Crystal & Symmetry & Case & Method & Result \\
\hline
Bi$_4$GeTe$_7$ & P$\bar{3}$m1 & - & r²SCAN+rVV10 & shear elastic modulus 20 GPa; modulus of elasticity 50 GPa \\
KNa$_2$Sb & Fm$\bar{3}$m & (111) slab & r²SCAN+rVV10 & surface energy γ 0.4 J m⁻² \\
protactinium metal & I4/mmm & - & DFT-r2SCAN & formation enthalpy 0.0 eV/atom \\
PbTeO4 & Pbcn & - & DFT-r2SCAN & formation enthalpy -1.2 eV/atom \\